First-principles data

Formula	Case	Theory	Remark	Result
W (110), bare	reaction Hf(NMe2)4 → C8H23HfN4* + H* (by C-H scission; Hf(NMe2)4 = tetrakis(dimethylamido)hafnium) at a full inhibitor layer of isopropanol (bound by iPrOH → C3H7O* + ½ H2; 4.0 per nm²), cell footprint 1.48 nm², gas pressure set to 10 Pa	transition-state theory on r2SCAN+rVV10	not checked against measurements; with estimated vibrations	Arrhenius activation energy of the surface reaction starting from the adsorbed state at 250 °C 1.22 eV; log10 A (s⁻¹), reaction from the adsorbed state, 250 °C 8.5; log10 of the first-order rate constant for reaction of the adsorbed species, in s⁻¹, at 250 °C -3.3; base-10 logarithm of the reactive sticking coefficient, 250 °C -16.3
bare TiN(100)	reaction [C6H13S]* + MoO2Cl2 → Cl* + [C6H13S]MoO2Cl at a full inhibitor layer of hexanethiol (bound by HexSH → C6H13S* + ½ H2; 5.6 per nm²), less one molecule per cell,, 1.78 nm² cell, gas at 10 Pa	transition-state theory on r2SCAN+rVV10	not checked against measurements; a lower path may exist; from a constrained structure, not a true saddle; its electronic state is in doubt; the top may be a constrained point on the way into the layer; with estimated vibrations	Arrhenius activation energy of the surface reaction starting from the adsorbed state at 400 °C 3.19 eV; log10 A (s⁻¹), reaction from the adsorbed state, 400 °C 14.8; log10 of the first-order rate constant for reaction of the adsorbed species, in s⁻¹, at 400 °C -9.0; base-10 logarithm of the reverse rate coefficient in s⁻¹ at 400 °C 7.5; base-10 logarithm of the reactive sticking coefficient, 400 °C -3.4